* BaSrTa2O7 (Immm): r²SCAN net magnetic moment 0.00 μB per atom
* Zn3CoO4 (Pmn21): r2SCAN+U formation energy -1.59 eV per atom
* Al3SbP2 (I-4m2), elements: metals: r2SCAN+rVV10 energy of the cheapest swap of two unlike atoms 3.47 eV
* YPd5Al2 (I4/mmm): r²SCAN formation energy -0.96 eV per atom
* D019 yttrium trialuminide (P6_3/mmc): r2SCAN with the RPA's correction mean energy of a set of vacancies with the RPA's correction 1.56 eV
* Ga2Si3O9 (P-1), carriers: electrons: HSE06 least vertical distance from the electrons' band to the next, near its edge, in HSE06, up to 5 eV 1.93 eV
* Mg2InSbTe2 (Cmc2_1): HSE06 computed band gap 1.65 eV
* Fe3CoGa (Cm): r²SCAN elongation of the equilibrium shape 1.04, flatness of the equilibrium shape 1.07, mean surface energy of the equilibrium shape 2.09 J/m², formation energy of a 5 nm particle 0.081 eV per atom, sphericity of the equilibrium shape 0.95